DFT results

[PBEsol+U] Cu5Sc5O13 [P1] (remark: without LO-TO splitting): top optical phonon = 661 cm⁻¹
[r2SCAN+U] AsBiCoO5 [P-1, #2], 300 K: lattice thermal conductivity within one 100 nm grain (a) = 2.3 W/(m K), lattice thermal conductivity within one 100 nm grain (b) = 2.1 W/(m K), lattice thermal conductivity within one 100 nm grain (c) = 2.5 W/(m K)